DFT results

## ordered In0.4Ga0.6Sb in No. 119, (001)-plane biaxial strain: +1.6%
PET-OMat-S+D3(BJ) (machine-learned potential) results
energy difference ΔE with respect to the unstrained lattice: 2.779 meV per atom
mean in-plane stress σ∥ (positive = tensile): 0.872 GPa

## defect chalcopyrite CdAl2Te4, -1% uniaxial deformation along [100]
PBE results
energy difference ΔE with respect to the unstrained lattice: 0.292 meV per atom
uniaxial tensile stress (negative in compression): -0.281 GPa

## Ga4P2AsSb in No. 38, +1.5% uniaxial deformation along [100]
GFN1-xTB (tight binding) results
energy difference ΔE with respect to the unstrained lattice: 1.479 meV per atom
uniaxial tensile stress (negative in compression): 1.239 GPa

## tetragonal sodium metaniobate in No. 127, (110)-plane biaxial strain: +1%
CHGNet 0.3.0 (machine-learned potential) results
energy difference ΔE with respect to the unstrained lattice: 2.840 meV per atom
mean in-plane stress σ∥ (positive = tensile): 3.637 GPa

## rocksalt lanthanum monophosphide, (001)-plane biaxial strain: -1.2%
r²SCAN results
energy difference ΔE with respect to the unstrained lattice: 5.150 meV per atom
mean in-plane stress σ∥ (positive = tensile): -2.427 GPa

## scandium indium gallium nitride Sc3InGa2N6 in No. 156, (0001)-plane biaxial strain: -3.6%
PET-OMat-S+D3(BJ) (machine-learned potential) results
energy difference ΔE with respect to the unstrained lattice: 43.82 meV per atom
mean in-plane stress σ∥ (positive = tensile): -18.96 GPa

## Co-Pd-Ni compound CoPdNi in No. 156, (11-20)-plane biaxial strain: -3%
SevenNet-0 (machine-learned potential) results
energy difference ΔE with respect to the unstrained lattice: 22.85 meV per atom
mean in-plane stress σ∥ (positive = tensile): -9.635 GPa

## α-LiFeO2-type lithium indate, biaxially strained by +3% in the (001) plane, cell otherwise fixed
r2SCAN+rVV10 results
energy difference ΔE with respect to the unstrained lattice: 18.61 meV per atom
mean in-plane stress σ∥ (positive = tensile): 8.856 GPa

## ordered Sn0.3125Ge0.4375Si0.25 in No. 156, [1-100]–[11-20] shear strain: +1.5%
GFN1-xTB (tight binding) results
energy difference ΔE with respect to the unstrained lattice: 0.174 meV per atom
stress in shear: 0.266 GPa

## ordered Sb2Se1.5S1.5 in No. 31, (010)-plane biaxial strain: -2.4%
PET-MAD-S 1.6+D3(BJ) (machine-learned potential) results
energy difference ΔE with respect to the unstrained lattice: 6.274 meV per atom
mean in-plane stress σ∥ (positive = tensile): -1.590 GPa

## titanium bismuth iron oxide TiBiFe2O6 in No. 146, +2.4% strain along the [1-100] axis, no transverse cell relaxation
PET-OMat-S (machine-learned potential) results
remark: not the ground state
energy difference ΔE with respect to the unstrained lattice: 4.998 meV per atom
uniaxial tensile stress (negative in compression): 5.365 GPa

## SnGe2Se3 in No. 164, (0001)-plane biaxial strain: +1%
MACE-MPA-0 (machine-learned potential) results
energy difference ΔE with respect to the unstrained lattice: 0.951 meV per atom
mean in-plane stress σ∥ (positive = tensile): 0.632 GPa

## Fe3PdN in Pm-3m, +3% biaxial strain in the (001) plane, other dimensions held
PBEsol results
remark: doubtful
energy difference ΔE with respect to the unstrained lattice: 28.08 meV per atom

## ordered Si0.5Ge0.5 in No. 156, (10-10)-plane biaxial strain: +2%
PET-MAD-S 1.6 (machine-learned potential) results
energy difference ΔE with respect to the unstrained lattice: 8.884 meV per atom
mean in-plane stress σ∥ (positive = tensile): 3.133 GPa

## Ga2AsBi in No. 115, (110)-plane biaxial strain: -2.25%
SevenNet-0 (machine-learned potential) results
energy difference ΔE with respect to the unstrained lattice: 4.580 meV per atom
mean in-plane stress σ∥ (positive = tensile): -1.199 GPa

## Ti3MoSi3Ge in No. 6, -3% strain along the [100] axis, no transverse cell relaxation
PET-MAD-S 1.6 (machine-learned potential) results
energy difference ΔE with respect to the unstrained lattice: 5.837 meV per atom
uniaxial tensile stress (negative in compression): -4.481 GPa

## Mg2GaVP4 in I-4, +2% biaxial strain in the (100) plane
r²SCAN results
energy difference ΔE with respect to the unstrained lattice: 4.074 meV per atom
mean in-plane stress σ∥ (positive = tensile): 1.482 GPa

## ordered InTe0.5S0.5 in No. 69, +1.6% uniaxial deformation along [001]
PET-MAD-S 1.6 (machine-learned potential) results
energy difference ΔE with respect to the unstrained lattice: 0.650 meV per atom
uniaxial tensile stress (negative in compression): 0.425 GPa

## vanadium germanide VGe3 in No. 223, +0.75% uniaxial deformation along [111]
CHGNet 0.3.0 (machine-learned potential) results
energy difference ΔE with respect to the unstrained lattice: -21.91 meV per atom
uniaxial tensile stress (negative in compression): -8.420 GPa

## C40 NbSi2 in P6422, +3% uniaxial strain along [1-100], other dimensions held
PET-OMat-S (machine-learned potential) results
energy difference ΔE with respect to the unstrained lattice: 12.41 meV per atom
uniaxial tensile stress (negative in compression): 8.533 GPa

## fcc elemental tin, -2.4% uniaxial deformation along [111]
PET-MAD-S 1.6 (machine-learned potential) results
energy difference ΔE with respect to the unstrained lattice: 1.627 meV per atom
uniaxial tensile stress (negative in compression): -0.719 GPa

## Ti-Ta-W-Cr compound TiTa2W2Cr in No. 12, +3.6% uniaxial deformation along [100]
SevenNet-l3i5 (machine-learned potential) results
energy difference ΔE with respect to the unstrained lattice: 9.109 meV per atom
uniaxial tensile stress (negative in compression): 5.044 GPa

## CaAgO2 in Cmme, +2.4% uniaxial strain along [001], other dimensions held
MACE-MPA-0 (machine-learned potential) results
energy difference ΔE with respect to the unstrained lattice: 2.979 meV per atom
uniaxial tensile stress (negative in compression): 2.825 GPa

## 3C-SiC in F-43m, -1% biaxial strain in the (111) plane
PET-OMat-S (machine-learned potential) results
energy difference ΔE with respect to the unstrained lattice: 3.813 meV per atom
mean in-plane stress σ∥ (positive = tensile): -5.975 GPa